Calculations on the gas-phase dissociative ionization e⁻ + Hf(tBu)Cl3 → Hf(tBu)Cl2⁺ (rearranged) + Cl + 2 e⁻ with r2SCAN-D4//ωB97X-D3(BJ) (remark: not checked against measurements) yield a thermochemical threshold energy at 0 K of 11.89 eV. With transition-state theory on ωB97M-V//r2SCAN+rVV10, we obtain for pyridine adsorbed on Si(100)-(2×1), with one H on each dimer atom (1.18 nm² cell, gas at 10 Pa) (remark: not checked against measurements) a log10 of the equilibrium fractional coverage by the intact molecule, ignoring reactions (250 °C) of -8.9. Calculations on Co on B's site in h-BN (space group P63/mmc) with HSE06 hybrid DFT (remark: less sure for a partly filled d or f shell; a charge may not be stable; the host's gap may be too narrow; this method missed its lab check) yield a transition level above valence band (-1/-2) of 5.50 eV and a transition level below conduction band (-1/-2) of 0.02 eV. With HSE06 on r2SCAN+rVV10 geometries, we obtain for an isolated slab of 5 cation layers cleaved from bulk α-Al2O3 (corundum, R-3c) along the (0001) plane (indexed with a = 4.8 Å, b = 4.8 Å, c = 13.0 Å, no adsorbates) (remark: this method missed its lab check; the k-mesh can miss a band edge) an ionisation energy (from the bulk band edge, mean of both faces) of 7.50 eV.